crystal & space group & functional & result \\
\hline
trigonal ordered LaPt$_2$Ga$_{0.5}$Al$_{0.5}$ & P$\bar{3}$m1, no. 164 & r2SCAN & wavelength of the dip in reflectivity 500 nm; R at the reflectance dip 40 % \\
PbFe2O(BO3)2 & R32 & r²SCAN+U & nearest-neighbour B–O distance 1.37 Å; nearest-neighbour Fe–O distance 1.78 Å; nearest-neighbour Pb–O distance 2.57 Å \\
monoclinic CuMnGaSe$_3$ & Cm, no. 8 & r²SCAN shifted to the HSE06 gap & b-axis refractive index at 589 nm 2.72; principal refractive index at 589 nm (axis close to the bc-plane normal) 3.11; refractive index (589 nm, 6° from c) 3.21 \\
Cs2AgVS4 & Fddd & r²SCAN+rVV10 & principal component of the electric field gradient at the cesium site 2.12 ×10²¹ V/m²; Cs quadrupolar asymmetry parameter η$_Q$ 0.69; unsigned quadrupole coupling constant (QCC) of Cs 0.176 MHz; highest Cs NQR frequency 0.036 MHz; principal component of the electric field gradient at the silver site -5.56 ×10²¹ V/m²; Ag quadrupolar asymmetry parameter η$_Q$ 0.21 \\
tetragonal La$_{15}$Mg$_4$In & P4/mmm, no. 123 & r2SCAN & worst-axis resistivity scaling figure of merit ρ$_0$ × λ 17.8 ×10⁻¹⁶ Ω m² \\
Mg2ZrRh & P4mm & r2SCAN & worst-axis resistivity scaling figure of merit ρ$_0$ × λ 24.1 ×10⁻¹⁶ Ω m² \\
Cr2Pd6Pt & Fmmm & r2SCAN & plasma frequency 3.98 eV; rms Fermi velocity ⟨v_F²⟩^(1/2) 2.90 ×10⁵ m/s; ρ$_0$ × λ 10.2 ×10⁻¹⁶ Ω m²; smallest intraband plasma frequency 3.97 eV; maximum Drude plasma frequency 4.01 eV; resistivity scaling figure of merit ρλ for the best axis 10.1 ×10⁻¹⁶ Ω m² \\
monoclinic LaLu$_3$S$_6$ & P2$_1$/m, no. 11 & r2SCAN & principal component of the electric field gradient at the lanthanum site -3.76 ×10²¹ V/m²; La quadrupolar asymmetry parameter η$_Q$ 0.30; unsigned quadrupole coupling constant (QCC) of La 18.8 MHz; highest La NQR frequency 3.98 MHz \\